Calculations on the gas-phase reaction NH3 + SiCl(OSiH3)3 → HCl + Si(NH2)(OSiH3)3 (second reactant: a molecular model of a chloride; surface modeled: silica) with CCSD(T)//ωB97X-D3(BJ) (remark: not checked against measurements) yield an activation enthalpy at 298 K (from separated reactants, singlet path) of 40.4 kJ/mol.
Calculations on the gas-phase reaction Si(CH3)3(N(CH3)2) + Si(OCH3)(OSiH3)3 → Si(CH3)3(OCH3) + Si(OSiH3)3(N(CH3)2) (second reactant: a molecular model of a methoxy group; surface modeled: silica) with PBE0-D3(BJ)//ωB97X-D3(BJ) (remark: not checked against measurements; part of the path wasn't followed, so the barrier may be higher) yield an activation enthalpy at 298 K (from separated reactants, singlet path) of 62.2 kJ/mol.
With r2SCAN-D4//PBE0-D3(BJ), we obtain for the gas-phase reaction TiCl3(OEt) → TiHCl3 + MeCHO (remark: not checked against measurements; the saddle lies below the separated products) an activation enthalpy at 298 K (one step) of 231.0 kJ/mol.
Calculations on the gas-phase reaction GeH3(NiPr2) → GeH4 + iPrN=CMe2 with ωB97M(2)//PBE0-D3(BJ) (remark: not checked against measurements) yield an activation enthalpy at 298 K (one step) of 302.0 kJ/mol.
With r2SCAN-D4//ωB97X-D3(BJ), we obtain for the gas-phase silylation Ti(N(CH3)2)2Cl2 + SiH4 → Ti(N(CH3)2)2(SiH3)Cl + HCl (remark: not checked against measurements; the saddle lies below the separated products) an activation enthalpy at 298 K (from separated reactants, singlet path) of 177.2 kJ/mol.
Calculations on the gas-phase reaction Ir(C5Me5)(chd) + NH3 → Ir(NH2)(chd) + C5Me5H (chd: 1,3-cyclohexadiene) with PBE0-D3(BJ) (remark: not checked against measurements; the saddle lies below the separated products; the barrier from the reactants' complex may be much higher) yield an activation enthalpy at 298 K (one step, from separated reactants) of 167.3 kJ/mol and an activation entropy at 298 K and 1 bar (one step, from separated reactants) of -160 J/(mol K).
Calculations on the gas-phase reaction BH2Ph → BH + C6H6 with PBE0-D3(BJ) (remark: not checked against measurements) yield an activation enthalpy at 298 K (one step) of 407.3 kJ/mol and an activation entropy at 298 K and 1 bar (one step) of 18 J/(mol K).
Calculations on the gas-phase silylation HfI4 + Si2H6 → Hf(SiH3)I3 + SiH3I with PW6B95-D3(BJ)//ωB97X-D3(BJ) (remark: not checked against measurements; the saddle lies below the separated products) yield an activation enthalpy at 298 K (from separated reactants, singlet path) of 108.6 kJ/mol.
Calculations on the protonolysis reaction BCl$_3$(g) + HCOOH(g) → BCl$_2$OCHO(g) + HCl(g) with PW6B95-D3(BJ)//ωB97X-D3(BJ) (remark: the same calculation in ωB97M-V missed its lab check on activation energies) yield an activation enthalpy at 298 K (from separated reactants, singlet path) of -4.7 kJ/mol.
Calculations on the gas-phase reaction Sn(tBu)4 → SnH(tBu)3 + Me2C=CH2 with ωB97M-V//PBE0-D3(BJ) (remark: not checked against measurements) yield an activation enthalpy at 298 K (one step) of 348.0 kJ/mol, a Gibbs energy of activation at 298 K and 1 bar (one step) of 339 kJ/mol, a Gibbs energy of activation at 500 K and 1 bar (one step) of 334 kJ/mol and a Gibbs energy of activation at 700 K and 1 bar (one step) of 329 kJ/mol.
Calculations on the gas-phase reaction Sn(iBu)Cl3 → SnHCl3 + Me2C=CH2 with ωB97M-V//PBE0-D3(BJ) (remark: not checked against measurements) yield an activation enthalpy at 298 K (one step) of 261.0 kJ/mol, a Gibbs energy of activation at 298 K and 1 bar (one step) of 266 kJ/mol, a Gibbs energy of activation at 500 K and 1 bar (one step) of 268 kJ/mol and a Gibbs energy of activation at 700 K and 1 bar (one step) of 269 kJ/mol.
With PBE0-D3(BJ), we obtain for the gas-phase reaction Sr(OtBu)2 → Sr(OH)(OtBu) + Me2C=CH2 (remark: not checked against measurements) an activation enthalpy at 298 K (one step) of 249.0 kJ/mol and an activation entropy at 298 K and 1 bar (one step) of -7 J/(mol K).
With PBE0-D3(BJ)//ωB97X-D3(BJ), we obtain for the gas-phase ligand-exchange reaction SiCl$_4$ + SiH$_4$ → SiHCl$_3$ + SiH$_3$Cl (remark: not checked against measurements) an activation enthalpy at 298 K (from separated reactants, singlet path) of 171.1 kJ/mol.
Calculations on the bimolecular oxidative-addition reaction between Co(CO)$_2$(NO)(g) and HCl(g) producing CoHCl(CO)$_2$(NO)(g) with r2SCAN-D4//ωB97X-D3(BJ) (remark: the same calculation in ωB97M-V missed its lab check on activation energies; spin-contaminated) yield an activation enthalpy at 298 K (from separated reactants, singlet path) of -19.6 kJ/mol.
With PBE0-D3(BJ)//ωB97X-D3(BJ), we obtain for the gas-phase protolysis Ni(CH2CHCH2)Cp + HCOOH → Ni(HCOO)Cp + CH3CHCH2 (remark: the same calculation in ωB97M-V missed its lab check on activation energies) an activation enthalpy at 298 K (from separated reactants, triplet path) of 22.3 kJ/mol.
Calculations on the gas-phase reaction Hf(NiPr2)4 → Hf(NHiPr)(NiPr2)3 + propene with ωB97M-V//PBE0-D3(BJ) (remark: not checked against measurements) yield an activation enthalpy at 298 K (one step) of 272.9 kJ/mol, a Gibbs energy of activation at 298 K and 1 bar (one step) of 276 kJ/mol, a Gibbs energy of activation at 500 K and 1 bar (one step) of 278 kJ/mol and a Gibbs energy of activation at 700 K and 1 bar (one step) of 280 kJ/mol.
With r2SCAN-D4//PBE0-D3(BJ), we obtain for the gas-phase reaction HfCp(OiPr)3 → HfCpH(OiPr)2 + Me2CO (remark: not checked against measurements; the saddle lies below the separated products) an activation enthalpy at 298 K (one step) of 194.2 kJ/mol.
Calculations on the gas-phase ligand-exchange reaction Pt(CH$_3$)$_2$(CO)$_2$ + BH$_3$ → PtH(CH$_3$)(CO)$_2$ + BH$_2$CH$_3$ with r2SCAN-D4//ωB97X-D3(BJ) (remark: not checked against measurements) yield an activation enthalpy at 298 K (from separated reactants, singlet path) of -5.4 kJ/mol.
With ωB97M-V//PBE0-D3(BJ), we obtain for the gas-phase reaction W(NEtMe)6 → WH(NEtMe)5 + MeN=CHMe (remark: not checked against measurements) an activation enthalpy at 298 K (one step) of 258.4 kJ/mol, a Gibbs energy of activation at 298 K and 1 bar (one step) of 262 kJ/mol, a Gibbs energy of activation at 500 K and 1 bar (one step) of 263 kJ/mol and a Gibbs energy of activation at 700 K and 1 bar (one step) of 265 kJ/mol.
With PBE0-D3(BJ), we obtain for the gas-phase reaction WCl4 + SiH4 → WHCl3 + SiH3Cl (remark: not checked against measurements; oxidative addition wasn't searched) an activation enthalpy at 298 K (one step, from separated reactants) of 64.2 kJ/mol and an activation entropy at 298 K and 1 bar (one step, from separated reactants) of -135 J/(mol K).
Calculations on the gas-phase reaction Ti(CH3CH(CH3)O)4 → Ti(CH3CH(CH3)O)3(CH3) + CH3CHO with ωB97M-V//PBE0-D3(BJ) (remark: this method missed its lab check on main-group barriers) yield an activation enthalpy at 298 K (one step) of 228.7 kJ/mol.
Calculations on the gas-phase reaction between MoO$_2$I$_2$ and SiH$_2$Cl$_2$ yielding the addition product MoO(SiH$_2$ClO)ClI$_2$ with CCSD(T)//ωB97X-D3(BJ) (remark: not checked against measurements; its basis overbinds saddles with such heavy atoms, so the barrier is probably too low) yield an activation enthalpy at 298 K (from separated reactants, singlet path) of 78.0 kJ/mol.
Calculations on the gas-phase reaction Sc(NEtMe)3 + H2O → Sc(NEtMe)2(OH) + HNEtMe with ωB97M(2)//ωB97M-V (remark: not checked against measurements; the saddle lies below the separated products; the reactants first form a complex; the barrier from the reactants' complex may be much higher) yield an activation enthalpy at 298 K (one step, from separated reactants) of -88.8 kJ/mol.
With CCSD(T)//ωB97X-D3(BJ), we obtain for the gas-phase reaction between MoO$_2$F$_2$ and HI yielding the addition product MoO(OH)F$_2$I (remark: not checked against measurements; its basis overbinds saddles with such heavy atoms, so the barrier is probably too low) an activation enthalpy at 298 K (from separated reactants, singlet path) of 59.1 kJ/mol.
Calculations on the gas-phase reaction W(NMe2)6 + NH3 → W(NH2)(NMe2)5 + HNMe2 with r2SCAN-D4//PBE0-D3(BJ) (remark: not checked against measurements; the barrier from the reactants' complex may be much higher) yield an activation enthalpy at 298 K (one step, from separated reactants) of 238.7 kJ/mol.
Calculations on the gas-phase reaction Mg(NMe2)2 → MgH(NMe2) + MeN=CH2 with CCSD(T)//PBE0-D3(BJ) (remark: not checked against measurements; the saddle lies below the separated products) yield an activation enthalpy at 298 K (one step) of 123.5 kJ/mol.
With ωB97M-V//ωB97X-D3(BJ), we obtain for the gas-phase ligand exchange HfCl4 + Si2H6 → HfHCl3 + SiH3SiH2Cl (remark: not checked against measurements) an activation enthalpy at 298 K (from separated reactants, singlet path) of 109.6 kJ/mol.
Calculations on the gas-phase reaction Al(N(CH3)2)2Cp → AlH(N(CH3)2)Cp + CH3NCH2 with optB88-vdW//PBE0-D3(BJ) (remark: the same calculation in ωB97M-V missed its lab check on main-group barriers) yield an activation enthalpy at 298 K (one step) of 144.3 kJ/mol.
Calculations on the gas-phase reaction SiMe3Cl + NH3 → SiMe2Cl(NH2) + CH4 with CCSD(T)//PBE0-D3(BJ) (remark: not checked against measurements; the barrier from the reactants' complex may be much higher) yield an activation enthalpy at 298 K (one step, from separated reactants) of 233.5 kJ/mol.
With ωB97M(2)//PBE0-D3(BJ), we obtain for the gas-phase reaction SiF3(NHtBu) → SiF3(NH2) + Me2C=CH2 (remark: not checked against measurements) an activation enthalpy at 298 K (one step) of 285.5 kJ/mol.
Calculations on the gas-phase reaction Zr(OtBu)4 + H2O → Zr(OH)(OtBu)3 + tBuOH with r2SCAN-D4//PBE0-D3(BJ) (remark: not checked against measurements; the saddle lies below the separated products; the reactants first form a complex; the barrier from the reactants' complex may be much higher) yield an activation enthalpy at 298 K (one step, from separated reactants) of -21.6 kJ/mol.
With PBE0-D3(BJ), we obtain for the gas-phase reaction TaMe5 + H2O → TaMe4(OH) + CH4 (remark: not checked against measurements; the barrier from the reactants' complex may be much higher) an activation enthalpy at 298 K (one step, from separated reactants) of 5.5 kJ/mol and an activation entropy at 298 K and 1 bar (one step, from separated reactants) of -161 J/(mol K).